Computed values

At the DFT (r2SCAN) level, the Mössbauer signal from 119Sn nuclei in tetragonal SnAg2La5 (I4/mcm, tetragonal) shows a Sn isomer shift relative to CaSnO3 or SnO2 of 1.81 mm/s, a tin quadrupole splitting Δ of 0.58 mm/s, a Vzz(Sn) of -6.96 ×10²¹ V/m² and a ηQ(Sn) of 0.00.
According to DFT (r2SCAN), the Mössbauer signal from 119Sn nuclei in trigonal SrSnP2O8 (P-3, trigonal) has a Sn isomer shift relative to CaSnO3 or SnO2 of -0.19 mm/s, a tin quadrupole splitting Δ of 0.37 mm/s, a Vzz(Sn) of -4.47 ×10²¹ V/m² and a ηQ(Sn) of 0.00.
According to DFT (r2SCAN), the 119Sn Mössbauer spectrum of Li3Sc3SnGe2 (P-62m) has a Sn isomer shift relative to CaSnO3 or SnO2 of 1.80 mm/s, a tin quadrupole splitting Δ of 0.92 mm/s, a Vzz(Sn) of -11.1 ×10²¹ V/m² and a ηQ(Sn) of 0.00.
According to DFT (r2SCAN), the Mössbauer signal from 119Sn nuclei in trigonal VSnSbO6 (P-31c, trigonal) has a Sn isomer shift relative to CaSnO3 or SnO2 of 0.09 mm/s, a tin quadrupole splitting Δ of 0.05 mm/s, a Vzz(Sn) of -0.58 ×10²¹ V/m² and a ηQ(Sn) of 0.06.
At the DFT (r2SCAN) level, the Mössbauer signal from 119Sn nuclei in orthorhombic SnZn2SiN4 (Pmn21, orthorhombic) shows a Sn isomer shift relative to CaSnO3 or SnO2 of 0.94 mm/s, a tin quadrupole splitting Δ of -0.45 mm/s, a Vzz(Sn) of 5.39 ×10²¹ V/m² and a ηQ(Sn) of 0.22.
At the DFT (r2SCAN) level, the Mössbauer signal from 119Sn nuclei in monoclinic SnMn2Sr2O8 (C2/m, monoclinic) shows a Sn isomer shift relative to CaSnO3 or SnO2 of 0.27 mm/s, a tin quadrupole splitting Δ of -1.08 mm/s, a Vzz(Sn) of 11.6 ×10²¹ V/m² and a ηQ(Sn) of 0.88.
At the DFT (r2SCAN) level, the Mössbauer signal from 119Sn nuclei in rhombohedral SnSc2CoO6 (R3, rhombohedral) shows a Sn isomer shift relative to CaSnO3 or SnO2 of 0.23 mm/s, a tin quadrupole splitting Δ of -0.23 mm/s, a Vzz(Sn) of 2.73 ×10²¹ V/m² and a ηQ(Sn) of 0.00.
According to DFT (r2SCAN), the Mössbauer signal from 119Sn nuclei in cubic SnAu2La (Fm-3m, cubic) has a Sn isomer shift relative to CaSnO3 or SnO2 of 2.24 mm/s and a tin quadrupole splitting Δ of 0.00 mm/s.